Computed values

GaAl7Sb8 (P3m1) by PBEsol (remark: without LO-TO splitting) -> highest phonon wavenumber at q = 0 (without LO–TO splitting) 326 cm-1
litharge (lead(II) oxide) by LDA (remark: without LO-TO splitting) -> highest phonon wavenumber at q = 0 (without LO–TO splitting) 425 cm-1
V2GaC (P63/mmc), +3% biaxial strain in the (0001) plane, other dimensions held by HSE06 (remark: without LO-TO splitting) -> highest phonon wavenumber at q = 0 (without LO–TO splitting) 668 cm-1
tetragonal Ga2GeSe (I-42d), under an applied pressure of 4 GPa by PBEsol (remark: without LO-TO splitting) -> highest phonon wavenumber at q = 0 (without LO–TO splitting) 309 cm-1
tetragonal SrHfPd2 (P4/mmm) by MACE-MPA-0 (machine-learned potential) (remark: without LO-TO splitting) -> highest phonon wavenumber at q = 0 (without LO–TO splitting) 141 cm-1
Zn7SeTe6 (R3m) by r²SCAN (remark: without LO-TO splitting) -> highest phonon wavenumber at q = 0 (without LO–TO splitting) 222 cm-1
orthorhombic ordered Rb0.5Na0.5Mg0.25Zn0.75As (Fmm2), under an applied pressure of 4.5 GPa by PBEsol (remark: without LO-TO splitting) -> highest phonon wavenumber at q = 0 (without LO–TO splitting) 317 cm-1
brannerite-type copper metavanadate (C2/m) by PBEsol (remark: doubtful: the cells may differ in a second way, such as a distortion that only some of them made, so their differences needn't come from the stated change; without LO-TO splitting) -> highest phonon wavenumber at q = 0 (without LO–TO splitting) 902 cm-1
monoclinic PbSi3C3Sn (Pm), biaxial ε∥ = +1%, (001) plane by PBEsol (remark: without LO-TO splitting) -> highest phonon wavenumber at q = 0 (without LO–TO splitting) 830 cm-1
rhombohedral CaHgCl2 (R-3m) by PBEsol (remark: without LO-TO splitting) -> highest phonon wavenumber at q = 0 (without LO–TO splitting) 268 cm-1
orthorhombic MgZn5Se6 (Pmm2) by r²SCAN (remark: without LO-TO splitting) -> highest phonon wavenumber at q = 0 (without LO–TO splitting) 305 cm-1
cubic NbPt3 (Pm-3m), biaxial ε∥ = +0.5%, (001) plane by HSE06 (remark: without LO-TO splitting) -> highest phonon wavenumber at q = 0 (without LO–TO splitting) 167 cm-1